Simulation summary

Crystal & System & Functional & Remark & Result \\
\hline
aqueous acid attack by H$_{3}$O⁺ on cluster-modeled HfO$_{2}$ (Hf(OH)$_{2}$F-OHf(OH)$_{3}$) with hydrolytic Hf-O bond rupture & with 3 extra water molecules treated explicitly, 1 mol L⁻¹ etchant, via hydrolysis & ωB97M-V/SMD//B3LYP-D4 & this method missed its lab check; the change with temperature is unreliable; the metal has fewer neighbors than in many solids, so may react far more easily than its film; the metal may hold too few waters; ωB97M-V's barriers on metals are below measured ones; forms with a further bridge, which can be much lower, were left out & overall free-energy barrier ΔG‡ (80 °C, largest climb from the reactants or any earlier minimum) 68.0 kJ mol⁻¹; log₁₀(k$_{TST}$/s⁻¹) per bond (80 °C, [etchant] = 1 M) 2.8; overall free-energy barrier ΔG‡ (160 °C, largest climb from the reactants or any earlier minimum) 70.9 kJ mol⁻¹; log₁₀(k$_{TST}$/s⁻¹) per bond (160 °C, [etchant] = 1 M) 4.4 \\
gaseous IrOI⁻ & doublet, anion of: iodooxoiridium & PBE0-D3(BJ)//ωB97X-D3(BJ) & a ground state's spin is unsure & quartet-state electronic energy with respect to the doublet state 0.01 eV \\
reaction Al(C2H5)(MeCp)* → Al(MeCp)* + C2H5* on Al/Sc-terminated Al3Sc(111) & - & optB88-vdW//rev-vdW-DF2 & this method puts whole depositions too far uphill & reaction energy with each species adsorbed separately -0.03 eV \\
SiOC(CH$_{3}$)(CHC(CH$_{3}$)(O))/Rh(211) & - & optB88-vdW//rev-vdW-DF2 & the same calculation in rev-vdW-DF2 missed its lab check & reaction energy of formation from gaseous CH$_{4}$, H$_{2}$O, SiH$_{4}$ and H$_{2}$ 0.88 eV \\
splitting of CH$_{3}$N(CH$_{2}$)CHO* into co-products CH$_{3}$NCHO* and CH$_{2}$* on the (111) face of copper & - & optB88-vdW//rev-vdW-DF2 & the same calculation in rev-vdW-DF2 missed its lab check & activation barrier relative to the adsorbed reactant 1.27 eV \\
V_O in amorphous In-Zn-O (In:Zn = 1:5 at. ratio) & mean over samples & HSE06 (relaxed in HSE06) + transition-state theory with r²SCAN prefactors & a learned potential made the glass; not checked against measurements & activation energy of the defect's diffusivity at charge +2, 100 to 400 °C 1.29 eV \\
(110) face of bare molybdenum & ordered monolayer of the alcohol C12H26O (R-OH → RO* + ½ H2, R = dodecyl), 4.77 molecules/nm², 1 per cell & rev-vdW-DF2 & this kind of calculation missed its lab check & z$_{max}$(molecules) − z$_{max}$(uncoated surface), excluding H atoms 14.4 angstrom \\
O on As's site with added H near the interface of Al2O3 on As-terminated In0.5Ga0.5As(001) & distance from interface 1 4.4 Å, within In$_{0.5}$Ga$_{0.5}$As, upper (001) face ending in As and adjoining Al$_{2}$O$_{3}$ & HISS & one site in one model; includes a wider rearrangement of the stack; not checked against measurements & binding energy with respect to free atomic hydrogen for a Fermi level at the In$_{0.5}$Ga$_{0.5}$As conduction-band edge (positive means favourable) 2.57 eV \\